{"compound": "Ti(NH2)2⁺ formation from gas-phase TiCl(NH2)2 (e⁻ + TiCl(NH2)2 → Ti(NH2)2⁺ + Cl + 2e⁻)", "method": "r2SCAN-D4//ωB97X-D3(BJ)", "remark": "not checked against measurements", "thermochemical threshold energy at 0 K [eV]": 11.48}
{"compound": "the gas-phase ion-pair formation e⁻ + TaCl3I → TaCl2I⁺ + Cl⁻ + e⁻", "method": "B2GP-PLYP-D3(BJ)//ωB97X-D3(BJ)", "remark": "not checked against measurements", "thermochemical threshold energy at 0 K [eV]": 8.21}
{"compound": "gas-phase dissociative ionization e⁻ + BMeBr2 → BMeBr⁺ + Br + 2 e⁻", "method": "r2SCAN-D4//ωB97X-D3(BJ)", "remark": "not checked against measurements", "thermochemical threshold energy at 0 K [eV]": 11.02}
{"compound": "the gas-phase ion-pair formation e⁻ + NEt3 → CH3CHN(CH2CH3)2⁺ + H⁻ + e⁻", "system": "parent molecule: triethylamine", "method": "CCSD(T)//ωB97X-D3(BJ)", "remark": "not checked against measurements", "thermochemical threshold energy at 0 K [eV]": 7.97}
{"compound": "gas-phase dissociative ionization e⁻ + Zr(OMe)3(SMe) → Zr(OMe)2(SMe) + OCH3⁺ (rearranged) + 2 e⁻", "method": "B2GP-PLYP-D3(BJ)//ωB97X-D3(BJ)", "remark": "not checked against measurements", "thermochemical threshold energy at 0 K [eV]": 12.18}
{"compound": "electron ionization of gaseous SiF(NH3) with neutral loss of SiF to leave NH3⁺ and 2 free electrons", "method": "PBE0-D3(BJ)//ωB97X-D3(BJ)", "remark": "not checked against measurements", "thermochemical threshold energy at 0 K [eV]": 10.89}
{"compound": "gas-phase dissociative ionization e⁻ + Al(C5Me5) → Al⁺ + C5Me5 + 2 e⁻", "method": "PBE0-D3(BJ)//ωB97X-D3(BJ)", "remark": "not checked against measurements", "thermochemical threshold energy at 0 K [eV]": 9.82}
{"compound": "gas-phase dissociative electron attachment e⁻ + La(tBu)Cl2 → LaCl2 + tBu⁻", "method": "ωB97M-V//ωB97X-D3(BJ)", "remark": "not checked against measurements", "thermochemical threshold energy at 0 K [eV]": 2.72}